| Formula | Space group | System | Method | Remark | Result |
|---|---|---|---|---|---|
| uncovered (0001) face of ruthenium | - | band of the C-H stretch of CH2 bonded to three Ru (the lower in wavenumber of 2 such; one mode per cell) at the reacting site after the step Me* → CH2* + H* (earlier: Me is adsorbed alone), 1.0 nm² surface cell | rev-vdW-DF2 | not checked against measurements; the product may have lower forms | infrared intensity (per cell, field normal to the surface) 0.0 km/mol |
| CH3OH(ads) → CH3O(ads) + H(ads) on Mo(321) at a C6H6 precoverage of 1.2 nm⁻² | - | supercell area of 1.67 nm² | RPBE//rev-vdW-DF2 | not checked against measurements | reaction energy (each species adsorbed separately) -1.72 eV |
| iPrOH adsorbed on Ge(100)-(2×1), with one OH and one H on each dimer, and every OH on the same side of the row | - | coverage 0.78 per nm², intact | r2SCAN+rVV10 | - | net Bader charge on the adsorbate 0.01 e; vacuum level shift on adsorption 0.04 eV |
| GaInZnO4 | R3m | Al(Zn) defect, ordered host, 1×10²⁰ defects per cm³ in charge state +1, excluding free-carrier scattering | HSE06 (partly with r2SCAN force constants) + T-matrix and Boltzmann transport | the same calculation in r2SCAN missed its lab check on dopants that give free carriers; the defect's scattering is probably a little low; the real, disordered material conducts heat much less well | mean phonon-defect scattering rate from the force-constant change alone (0.5 THz) 0.0073 ns⁻¹; mean phonon-defect scattering rate from the force-constant change alone (1 THz) 0.13 ns⁻¹; mean phonon-defect scattering rate from the force-constant change alone (1.5 THz) 1.0 ns⁻¹; mean phonon-defect scattering rate from the force-constant change alone (2 THz) 2.9 ns⁻¹ |
| a-In–Ga–Zn–O with cation ratio In:Ga:Zn = 1:4:1 | - | Ga atom (bonded to 4 O; 3.78 Å from the defect) at an O vacancy (charge 0; the missing O was bonded to 2 Ga and 1 Zn; nearest metals Zn at 1.3 Å, Ga at 1.5 Å, Ga at 2.9 Å, Ga at 3.2 Å and Ga at 3.3 Å) | HSE06 on r2SCAN geometries | such values missed their lab check; a learned potential made the glass | quadrupole coupling C_Q of ⁷¹Ga 21.6 MHz |
| wurtzite GaN | - | Be(Ga)–Mn(Ga), charge +1, Cs symmetry, further mode above the host's phonon bands: the only one, largest on an N with 1 Mn, 2 Ga and 1 Be as neighbours | r²SCAN | - | harmonic wavenumber 770 cm-1 |
| clean AlN(10-10) | - | neutral P atom on N's site, 1.23 nm² cell | HSE06-D3(BJ)//r2SCAN+rVV10 | r2SCAN+rVV10 missed its lab check | segregation energy from the sixth atomic layer to the top atomic layer (negative if favourable) -2.92 eV; segregation energy from the sixth atomic layer to the second atomic layer (negative if favourable) -0.84 eV; segregation energy from the sixth atomic layer to the third atomic layer (negative if favourable) -0.43 eV; segregation energy from the sixth atomic layer to the fourth atomic layer (negative if favourable) -0.07 eV |
| the reaction CH2NCCH* → CHCN* + CH2* on Al/Cu-terminated θ-CuAl2(101) | - | - | RPBE//rev-vdW-DF2 | - | activation barrier from the adsorbed reactant 0.97 eV; energy of the transition state relative to the gas-phase reactant -0.66 eV |
| a-In–Ga–Zn–O with cation ratio In:Ga:Zn = 1:1:2 | - | O atom (bonded to 2 In and 1 Zn; 2.81 Å from the defect) at an O vacancy holding two H (charge 0; as two H on metals; the missing O was bonded to 1 Ga and 2 Zn; nearest metals Ga at 1.9 Å, Zn at 1.9 Å, Zn at 2.1 Å, Zn at 3.1 Å and Ga at 3.3 Å) | HSE06 on r2SCAN geometries | such values missed their lab check; a learned potential made the glass | quadrupole coupling C_Q of ¹⁷O 5.57 MHz |
| amorphous In-Ga oxide (In:Ga = 2:1) | - | O atom (bonded to 4 In; 3.26 Å from the defect) at interstitial H (charge +1; as a hydroxyl; nearest metals In at 2.5 Å, In at 2.6 Å, In at 2.8 Å, Ga at 2.9 Å and In at 3.0 Å) | r²SCAN | not checked against measurements; a learned potential made the glass; includes a lasting rearrangement of the glass; without the cell's charged background, about 0.2 eV higher per unit of positive charge; with the core hole its sign may differ | initial-state O 1s binding-energy shift (relative to its element's mean in the defect-free film) 0.05 eV; initial-state O 1s binding-energy shift (relative to the same atom without the defect) -0.05 eV |
| amorphous In-Ga-Zn oxide (In:Ga:Zn = 10:1:1) | - | In atom (bonded to 6 O; 3.19 Å from the defect) at interstitial H (charge +1; as a hydroxyl; nearest metals In at 2.7 Å, In at 2.7 Å, In at 2.7 Å, In at 3.2 Å and In at 3.2 Å) | HSE06 on r2SCAN geometries | such values missed their lab check, which had only other elements; a learned potential made the glass; the structure isn't a minimum in HSE06 | quadrupole coupling C_Q of ¹¹⁵In -109 MHz |
| SiH2F on the mixed cobalt/silicon-terminated CoSi2 (110) surface | - | - | optB88-vdW//rev-vdW-DF2 | the same calculation in rev-vdW-DF2 missed its lab check | formation energy (against HF(g), SiH4(g) and H2(g)) -2.13 eV |
| gaseous SnH3(NH2) | - | name: amidotrihydridotin | binary-encounter-Bethe (BEB) theory on Hartree-Fock orbitals with an ωB97M-V threshold | this method missed its lab check | peak total electron-impact ionization cross section 7.74 Å² |
| Cu2O | Pn-3m | Ir(Cu) defect | r²SCAN | - | distance from the Ir atom to its nearest neighbour, O (charge +2) 1.97 Å; displacement of the Ir atom from the lattice site (charge +2) 0.01 Å; distance from the Ir atom to its nearest neighbour, O (charge 0) 2.02 Å; displacement of the Ir atom from the lattice site (charge 0) 0.00 Å; distance from the Ir atom to its nearest neighbour, O (charge -1) 2.07 Å; displacement of the Ir atom from the lattice site (charge -1) 0.01 Å |
| CO elimination from gaseous Fe(CO)4(PF3)⁺ yielding Fe(CO)3(PF3)⁺ | - | - | ωB97M-V//ωB97X-D3(BJ) | not checked against measurements; far from the other functionals; the double hybrid and the other functionals disagree; a ground state's spin is unsure | dissociation energy at 0 K 1.11 eV |
| amorphous indium zinc oxide with an atomic In:Zn ratio of 1:3 | - | O atom (bonded to 1 In and 3 Zn; 3.03 Å from the defect) at interstitial H (charge +1; as a hydroxyl; nearest metals Zn at 2.4 Å, In at 2.5 Å, Zn at 2.5 Å, In at 2.6 Å and Zn at 3.0 Å) | r²SCAN | such values missed their lab check; a learned potential made the glass | quadrupole coupling C_Q of ¹⁷O -2.09 MHz; field-gradient asymmetry η 0.47 |
| AlN(0001) with 0.75 ML OH and 0.25 ML H2O together capping every top Al atom | - | N atom (bonded to 2 C and Hf; accepting an H bond from O; one of 3 alike) of intact adsorbed Hf(NMe2)4, 1.00 nm⁻² coverage | PBEsol ΔSCF on r2SCAN+rVV10 geometries | not checked against measurements; the slab has an unscreened polarization field; the surface is metastable, as it has a lower form; at best metastable, as a reacted form is lower | core-level N 1s binding-energy shift (relative to N bonded to 2 C and Hf in gaseous Hf(NMe2)4) -0.38 eV |
| alpha-Al2O3 | - | Mg(Al)–Zn(Al), charge-state-specific ground-state geometry | r²SCAN | the supercell may bias an open shell's anisotropy; not checked against measurements | slope of the formation energy with tensile biaxial strain in the (001) plane (charge -1, Fermi level at the valence band top) -317 meV/%; slope of the formation energy with tensile strain under uniaxial stress along [100] (charge -1, Fermi level at the valence band top, minimum over orientations) -134 meV/%; slope of the formation energy with tensile strain under uniaxial stress along [100] (charge -1, Fermi level at the valence band top, maximum over orientations) -94 meV/% |
| monoclinic HfO2 | P21/c | Si on Hf's site next to W on Hf's site, charge +1, spin 1/2, about C1 symmetry, nucleus: Hf with 7 O at 2.07 to 2.24 Å, 3.47 Å from the atom with the most spin | PBEsol on HSE06 geometries | hardly checked against measurements for such a metal; the isotropic part lacks core polarization | isotropic ¹⁷⁷Hf hyperfine coupling a 8.26 MHz; axial ¹⁷⁷Hf hyperfine coupling b (A∥ = a + 2b) 0.56 MHz |
| TiB2 | P6/mmm | bound Cl–vacancy pair, with the vacancy on the Ti site,, Cl coordinated by 6 B and 2 Ti, vacancy formation energy included, Cl from HCl releasing H2, removed Ti referenced to elemental Ti | r²SCAN | not checked against measurements | solution energy (without zero-point energy) 11.44 eV; solution energy (with zero-point energy) 11.44 eV |
| HfZrO4 | Pc | Al on Hf's site next to Ta on Hf's site, polar orthorhombic phase, Hf and Zr in alternate (001) planes, charge +1, spin 1/2, about C1 symmetry, nucleus: Zr with 7 O at 2.01 to 2.37 Å, 2.37 Å from the atom with the most spin | PBEsol on HSE06 geometries | - | quadrupole coupling eQVzz/h of ⁹¹Zr -44.8 MHz; net spin on the atom (in its Voronoi cell) -0.006 electrons |
| gaseous Fe(CO)4(N2) | - | name: tetracarbonyl(dinitrogen)iron | binary-encounter-Bethe (BEB) theory on G0W0 levels//ωB97X-D3(BJ) | not checked against measurements | electron-impact ionization rate coefficient (Maxwellian electrons, kT = 2 eV) 4.9e-16 m³/s; electron-impact ionization rate coefficient (Maxwellian electrons, kT = 3 eV) 3.1e-15 m³/s; electron-impact ionization rate coefficient (Maxwellian electrons, kT = 5 eV) 1.9e-14 m³/s; electron-impact ionization rate coefficient (Maxwellian electrons, kT = 10 eV) 1e-13 m³/s |
| protolytic cleavage of a ligand from HfI4 by HN(CH3)2 yielding Hf(N(CH3)2)I3 and HI in the gas phase | - | - | transition-state theory with Eckart tunneling on PBE0-D3(BJ)//ωB97X-D3(BJ) | the same calculation in ωB97M-V missed its lab check on rates | log10 of the rate constant in cm³ molecule⁻¹ s⁻¹ (100 °C, high-pressure limit) -20.3; log10 of the rate constant in cm³ molecule⁻¹ s⁻¹ (200 °C, high-pressure limit) -18.9; log10 of the rate constant in cm³ molecule⁻¹ s⁻¹ (300 °C, high-pressure limit) -18.0; log10 of the rate constant in cm³ molecule⁻¹ s⁻¹ (400 °C, high-pressure limit) -17.3 |
| β-Si3N4 | P6_3/m | Ge(Si)–Mg(Si), charge -1, spin 1/2, about Cs symmetry, nucleus: Mg with 4 N at 1.92 to 2.00 Å, part of the defect, 2.0 Å from the atom with the most spin | HSE06 | the isotropic part lacks core polarization | principal ²⁵Mg hyperfine value (smallest in size) 2.51 MHz; principal ²⁵Mg hyperfine value (middle in size) 3.02 MHz; principal ²⁵Mg hyperfine value (largest in size) 3.09 MHz |